Calculations on Sr4CaF10 in I4/m (at 600 K) with r2SCAN yield an intragrain lattice thermal conductivity along a for a grain size of 100 nm of 2.2 W/(m K), an intragranular κ_lat along the b axis (grain size 100 nm) of 2.2 W/(m K) and a lattice thermal conductivity along the c axis within a single 100 nm grain of 2.3 W/(m K).
With r2SCAN, we obtain for Ca2GaAlO5 in Ima2 an ε_s of 12.2.
With r2SCAN+U, we obtain for AlWO4 in C2/m an average phonon frequency of the Al atoms of 407 cm-1, an average phonon frequency of the W atoms of 205 cm-1 and an average phonon frequency of the O atoms of 515 cm-1.
Calculations on CaBiO3 in R3 with r2SCAN yield a hull distance of 20 meV/atom, a cohesive energy of 4.57 eV/atom, a volumetric mass density of 6.60 g/cc and a heat of formation with spin-orbit effects included of -1.901 eV/atom.
With HSE06, we obtain for Pb3TiO6 in Cmc21 a high-frequency dielectric constant of 5.34, an index of refraction of 2.31, an optical birefringence of 0.015, a reflectance R (hν < E_g) of 0.157 and an electronic polarisability of 21.9 Å³ per formula unit.
With HSE06 + SOC, we obtain for conduction electrons in uranium oxytetrafluoride (UOF4) in R3m (remark: The electrons are so heavy that they may hop rather than move in bands, which the calculation assumes) a Seebeck coefficient (1e+18 cm⁻³ doping, 600 K) of -854 μV K⁻¹, a Seebeck coefficient (1e+19 cm⁻³ doping, 600 K) of -655 μV K⁻¹, a Seebeck coefficient (1e+20 cm⁻³ doping, 600 K) of -457 μV K⁻¹ and a Seebeck coefficient (1e+21 cm⁻³ doping, 600 K) of -259 μV K⁻¹.
With r2SCAN + SOC, we obtain for holes in the valence band of YBiO3 in R3c a Seebeck coefficient (1e+18 cm⁻³ doping, 900 K) of 846 μV K⁻¹, a Seebeck coefficient (1e+19 cm⁻³ doping, 900 K) of 647 μV K⁻¹, a Seebeck coefficient (1e+20 cm⁻³ doping, 900 K) of 449 μV K⁻¹ and a Seebeck coefficient (1e+21 cm⁻³ doping, 900 K) of 251 μV K⁻¹.
Calculations on TiTaC2 in R-3m with r2SCAN yield an ω_p (E ∥ a) of 6.3 eV and an ω_p (E ∥ c) of 6.5 eV.
With r2SCAN, we obtain for titanium ditelluride (TiTe2) in R-3m a SC transition temperature (mu star = 0.10) of 0.19 K and a SC transition temperature (mu star = 0.16) of 0.00 K.
Calculations on kaolinite (Al2Si2O5(OH)4) with r2SCAN and r2SCAN+rVV10 (remark: signs depend on the cell's orientation) yield a bare electronic contribution to r33 of -0.57 pm/V, a bare electronic contribution to r13 of 0.00 pm/V, a bare electronic contribution to r52 of -0.03 pm/V, a bare electronic contribution to r62 of -0.08 pm/V, a bare electronic contribution to r53 of -0.02 pm/V and a bare electronic contribution to r63 of -0.03 pm/V.
Calculations on MgZnTi2O6 in R3 (at 300 K) with r2SCAN yield an intragrain lattice thermal conductivity along a for a grain size of 100 nm of 4.3 W/(m K), an intragranular κ_lat along the b axis (grain size 100 nm) of 4.3 W/(m K) and a lattice thermal conductivity along the c axis within a single 100 nm grain of 3.7 W/(m K).
With r2SCAN+rVV10, we obtain for As2TeSe6 in C2/m a shortest As–Se bond length of 2.56 angstrom and a shortest Te–Se bond length of 2.76 angstrom.